Calculated properties

According to PBEsol, Al4PAs2Sb (Pmm2) has a VRH shear modulus G of 37.21 GPa and a Young's modulus (Voigt–Reuss–Hill average) of 94.81 GPa.

At the MACE-MPA-0 (machine-learned potential) level, B4 Cu1 Fe2 Pt1 (Pm) shows a VRH shear modulus G of 65.34 GPa and a Young's modulus (Voigt–Reuss–Hill average) of 179.3 GPa.